- ordered Al0.25Ga0.75P (space group P-42m, no. 111), C_P, +2.4% biaxial strain in the (001) plane, 1/16 doping: WC (remark: doubtful: it includes the strain energy of another functional's geometry) ΔE_sub 2.86 eV
- AlGa5N3P3 (space group P3m1, no. 156), C_N (next to 3 Al and 1 Ga), site fraction 1/9: PBE+D4 (remark: doubtful: it includes the strain energy of another functional's geometry) ΔE_sub 2.19 eV
- BiMg (space group P-6m2, no. 187), In_Bi, +1% biaxial strain in the (0001) plane, 1/18 doping: PBE (remark: doubtful: it includes the strain energy of another functional's geometry) ΔE_sub -0.24 eV
- InGaAl2O6 (space group R3), Pb substituting for Al (site 2 of 2), 1 in 8: PBEsol (remark: doubtful: it includes the strain energy of another functional's geometry) ΔE_sub 6.68 eV
- ZnCd4MgTe6 (space group Cm, no. 8), Sb_Cd (site 4 of 4), site fraction 1/12: PBE ΔE_sub 2.15 eV
- CdMg2 (space group Cmcm, no. 63), Pb_Mg (next to 6 Cd and 6 Mg), site fraction 1/24: PBE ΔE_sub 0.34 eV
- GaIn3Se3S (space group P3m1, no. 156), As_Se (site 2 of 3), site fraction 1/12: PBE+D3(BJ) ΔE_sub 1.36 eV
- Ni2ThGe2 (space group I4/mmm, no. 139), Sb_Ge, 1 in every 10, with +0.75% equibiaxial strain parallel to (001) in the ordered crystal's frame: PBEsol ΔE_sub 0.25 eV
- W2S3Se (space group P3m1), Cl substituting for Se, 1 in 4: PBE (remark: doubtful: it includes the strain energy of another functional's geometry) ΔE_sub 1.03 eV
- ordered PbS0.25Se0.75 (space group P4/mmm, no. 123), As_S, site fraction 1/4: PBE (remark: doubtful: it includes the strain energy of another functional's geometry) ΔE_sub 1.91 eV
- TaScGe2Te2 (space group P4mm, no. 99), Bi_Ge, site fraction 1/8: PBEsol ΔE_sub 1.16 eV
- KAuF4 (potassium tetrafluoroaurate(III)) (space group I4/mcm, no. 140), Se_F, site fraction 1/16: SevenNet-0 (machine-learned potential) ΔE_sub 2.80 eV
- C5Si (space group P3m1, no. 156), N_C (site 5 of 5), +0.75% biaxial strain in the (0001) plane (cubic {111}), 1 in 45 substituted: PBE+D3(BJ) (remark: doubtful: it includes the strain energy of another functional's geometry) ΔE_sub 2.34 eV
- ordered Ga0.25Al0.75N (space group Pm, no. 6), Cd_Al (site 1 of 3), site fraction 1/12: PBEsol ΔE_sub 5.80 eV
- ordered Sn0.125Si0.375Ge0.5 (space group Cm, no. 8), Al_Si (site 1 of 3), site fraction 1/12: MACE-MPA-0 (machine-learned potential) ΔE_sub 0.11 eV
- Mo2W (space group C2/m, no. 12), Pb_Mo (next to 4 Mo and 4 W), site fraction 1/24: LDA (remark: doubtful: it includes the strain energy of another functional's geometry) ΔE_sub 2.75 eV
- ordered Sb2Se1.5Te1.5 (space group P-1, no. 2), P_Te (3-fold site), site fraction 1/9: r²SCAN (remark: doubtful: it includes the strain energy of another functional's geometry) ΔE_sub 1.03 eV
- Ge5Si7 (space group P1, no. 1), Al_Ge (site 5 of 5), site fraction 1/10: PBE (remark: doubtful: it includes the strain energy of another functional's geometry) ΔE_sub 0.71 eV
- AlV3 (space group Pm-3n, no. 223), Pb_Al, site fraction 1/8: PBE ΔE_sub 1.30 eV
- MoSSe (space group R3m), Br substituting for S, under -3% of biaxial strain in the (0001) plane (on the ordered crystal's own axes), 1 in 12: LDA (remark: doubtful: it includes the strain energy of another functional's geometry) ΔE_sub 1.47 eV
- A15 Mo3Os (space group Pm-3n), Au substituting for Os, 1 in 8: SevenNet-l3i5 (machine-learned potential) ΔE_sub 0.88 eV
- Ti2CdMgO6 (space group R3, no. 146), Ta_Ti (site 1 of 2), site fraction 1/8: PET-OMat-S (machine-learned potential) ΔE_sub 0.34 eV
- epsilon-zirconium(II) hydride (space group I4/mmm, no. 139), N_H, site fraction 1/32: PBEsol ΔE_sub -1.22 eV
- vacancy-ordered double perovskite cesium chlorostannate, In_Sn, site fraction 1/4: PBE ΔE_sub 1.58 eV
- Al6WNb (space group Cmmm, no. 65), Sn_Al (site 1 of 3), site fraction 1/24: PBEsol ΔE_sub 1.56 eV
- ZnCdMgO3 (space group P3m1, no. 156), Cl_O (site 5 of 6), site fraction 1/18: PBE (remark: doubtful: it includes the strain energy of another functional's geometry) ΔE_sub 1.71 eV
- SiC (space group P3m1), Al substituting for Si (site 2 of 5), 1 in 20: PBEsol ΔE_sub 1.75 eV
- PtIrO4 (space group Cmmm, no. 65), N_O (next to 1 Ir and 2 Pt), site fraction 1/16: SevenNet-l3i5 (machine-learned potential) ΔE_sub 2.52 eV
- MoCSi (space group I4mm), As substituting for C, 1 in 9: r²SCAN ΔE_sub -1.93 eV
- chalcopyrite copper aluminium disulphide, Cd_Cu, site fraction 1/8: PET-OMat-S (machine-learned potential) ΔE_sub 0.75 eV
- Nb3Ta3C2B4 (space group P-3m1, no. 164), Cl_C, site fraction 1/6: SevenNet-l3i5 (machine-learned potential) ΔE_sub 1.10 eV
- α-Ga4GeO8, Sn_Ga (6-fold site), site fraction 1/8: PBEsol ΔE_sub 2.07 eV